compound & space group & functional & result \\
\hline
Ba$_3$Sc$_2$AmO$_9$ & P-3m1 & DFT (r2SCAN) & ⟨V$_{Bader}$⟩(Ba) 22.6 Å^3; ⟨V$_{Bader}$⟩(Sc) 8.3 Å^3; ⟨V$_{Bader}$⟩(Am) 13.1 Å^3; ⟨V$_{Bader}$⟩(O) 13.8 Å^3 \\
CsHgBr$_2$F & P2$_1$/m & r²SCAN+rVV10 & zz component of the Cs electric-field-gradient tensor in its principal axis system 6.58 ×10²¹ V/m²; (V$_{xx}$ − V$_{yy}$)/V$_{zz}$ at the Cs site 0.65; abs(C$_Q$) for Cs 0.546 MHz; max. NQR freq. (Cs) 0.112 MHz; zz component of the F electric-field-gradient tensor in its principal axis system 12.0 ×10²¹ V/m²; (V$_{xx}$ − V$_{yy}$)/V$_{zz}$ at the F site 0.11 \\